Computed values

Within optB88-vdW, hexagonal Hf₂NbMo₃N₆ (P-62m, hexagonal) (remark: doubtful: it includes the strain energy of another functional's geometry) is found to have an energy of mixing ΔE_mix (reference states: NbMoN₂ and HfMoN₂, both in space group P-6m2) of -23.39 meV atom⁻¹.